r2SCAN+U+rVV10 gives Tl3Mn2Br3Cl4 (Immm) an enthalpy of formation of -1.25 eV/atom.
r²SCAN predicts that Au₂CaLi₂As₂ (R-3m) has an enthalpy of formation of -0.80 eV/atom.